Calculated properties

We ran DFT-HSE06 on the sodium indium selenide NaInSe2 (P-3m1, #164) and found that its formation energy is -0.92 eV atom⁻¹.
When Ca2CuZn (R3m) is calculated with PET-OMat-S (machine-learned potential) (remark: doubtful: it includes the strain energy of another functional's geometry), the formation energy is -0.17 eV atom⁻¹.
When MgIr2In intermetallic (P4/mmm, #123) is calculated with DFT-HSE06 (remark: doubtful: it includes the strain energy of another functional's geometry), the formation energy is -0.39 eV atom⁻¹.
In the lab, GeO2 (quartz type, P3121) shows a formation enthalpy of -131.7 kcal/mol. We ran DFT-HSE06 on GeO2 (I-4m2, #119) and found that its formation energy is -1.67 eV atom⁻¹.
We ran DFT-HSE06 on Mg2AuInSe4 (Cm) and found that its formation energy is -0.89 eV atom⁻¹.
When ordered Ga0.2In0.8As0.6Sb0.4 (R3m, #160) is calculated with PET-OMat-S (machine-learned potential), the formation energy is -0.18 eV atom⁻¹.
When Hf2ZrRu3Fe3Si3 (Imm2, #44) is calculated with r2SCAN+rVV10, the formation energy is -0.55 eV atom⁻¹.
When the tantalum niobium sulfide TaNb2S6 (Cm, #8) is calculated with r2SCAN+D3(BJ), the formation energy is -1.28 eV atom⁻¹.
When TaCu3 (Fm-3m) is calculated with DFT-r2SCAN, the formation energy is 0.11 eV atom⁻¹.
We ran DFT-HSE06 on the scandium hafnium tungsten oxide Sc2HfWO (P4/mmm, #123) (remark: doubtful: it includes the strain energy of another functional's geometry) and found that its formation energy is -1.03 eV atom⁻¹.
When the cadmium scandium selenide CdScSe2 (P4/mmm, #123) is calculated with PET-OMat-S (machine-learned potential), the formation energy is -0.99 eV atom⁻¹.
We ran DFT-r2SCAN on the calcium palladium gallium germanide CaPdGa2Ge (I4mm, #107) and found that its formation energy is -0.64 eV atom⁻¹.
We ran r2SCAN+SOC on the vanadium tungsten aluminum carbide V3WAl2C2 (P3m1, #156) and found that its formation energy is -0.48 eV atom⁻¹.
When C3Si7 (Imm2, #44) is calculated with DFT-r2SCAN, the formation energy is 0.46 eV atom⁻¹.
When the silver cadmium iodide AgCdI3 (C2/m, #12) is calculated with HSE06+D3(BJ), the formation energy is -0.78 eV atom⁻¹.
We ran rMS-RPBEl on AgNi2Au2Sn intermetallic (Imm2, #44) and found that its formation energy is 0.05 eV atom⁻¹.
When SnPb2SSeTe (Amm2, #38) is calculated with DFT-PBEsol, the formation energy is -0.42 eV atom⁻¹.
We ran DFT-r2SCAN on CuRh2Pt intermetallic (I-4m2, #119) and found that its formation energy is -0.05 eV atom⁻¹.
When ordered MgSe0.5Te0.5 (P4/mmm, #123) is calculated with WC, the formation energy is -1.05 eV atom⁻¹.
We ran DFT (LDA) on AgInGeS4 (I-4, #82) (remark: doubtful: it includes the strain energy of another functional's geometry) and found that its formation energy is -0.46 eV atom⁻¹.
When BaCu2TiO3Se (P1, #1) is calculated with DFT-r2SCAN, the formation energy is -1.93 eV atom⁻¹.
We ran DFT-HSE06 on LiMgPtP (F-43m) and found that its formation energy is -0.66 eV atom⁻¹.
When ordered Mg0.2Cd0.8Se0.2Te0.8 (Imm2, #44) is calculated with DFT (LDA) (remark: doubtful: it includes the strain energy of another functional's geometry), the formation energy is -0.49 eV atom⁻¹.
We ran PET-OMAD-S+D3(BJ) (machine-learned potential) on ordered KBr0.75Cl0.25 (Imm2, #44) and found that its formation energy is -1.92 eV atom⁻¹.